Calculated properties

r2SCAN+rVV10 gives H2O2 adsorbed at the bare (100) facet of MgO (intact molecule, surface coverage 0.71 nm^-2) a closest bonding distance of adsorbate O to surface Mg of 2.35 Å, a shortest H···O hydrogen-bond distance in O-H···O, adsorbate as donor of 1.57 Å, a largest O-H bond length change, adsorbed minus free molecule of 0.054 Å and a largest adsorption-induced change in O-O bond length of 0.016 Å.